Simulation summary

[HSE06] wurtzite AlN (P63mc), K on Al's site, charge -1, spin 1/2, about Cs symmetry, nucleus: Al with 4 N at 1.87 to 1.91 Å, 1.91 Å from the atom with the most spin: quadrupole coupling eQVzz/h of ²⁷Al = 7.28 MHz, field-gradient asymmetry η = 0.01, net spin on the atom (in its Voronoi cell) = 0.002 electrons, net s spin on the atom (in its PAW sphere) = -0.002 electrons, net p spin on the atom (in its PAW sphere) = -0.005 electrons, net d spin on the atom (in its PAW sphere) = 0.004 electrons
[DD-PBE0 on HSE06 geometries] alpha-Al2O3 (R-3c), interstitial Ru atom, charge +1, spin 1/2, about Ci symmetry, nucleus: Al with 6 O at 1.82 to 1.99 Å, 3.73 Å from the atom with the most spin, mean of 2 alike: quadrupole coupling eQVzz/h of ²⁷Al = -5.63 MHz, net spin on the atom (in its Voronoi cell) = 0.003 electrons